compound  system  theory  remark  result
formation of acac* and O* from CH3C(O)2CHC(CH3)O* on the (0001) surface of Ru  acac: acetylacetonate  optB88-vdW//rev-vdW-DF2  the same calculation in rev-vdW-DF2 missed its lab check  intrinsic activation energy of the surface step, from the adsorbed reactant 0.19 eV
CH3CH2CHC* → CH3CHCHC* + H* on Mo(110)  -  RPBE//rev-vdW-DF2  -  intrinsic activation energy of the surface step, from the adsorbed reactant 0.39 eV
reaction Al(N(CH3)2)* → Al* + N(CH3)2* on Al-terminated γ-TiAl(110)  -  optB88-vdW//rev-vdW-DF2  the same calculation in rev-vdW-DF2 missed its lab check  intrinsic activation energy of the surface step, from the adsorbed reactant 0.98 eV
the reaction MoF5* → MoF4* + F* on Si-terminated Mo5Si3(110)  -  rev-vdW-DF2  this method missed its lab check; it probably has a faster way to split  intrinsic activation energy of the surface step, from the adsorbed reactant 0.04 eV; transition-state energy referenced to the vapour-phase reactant -2.56 eV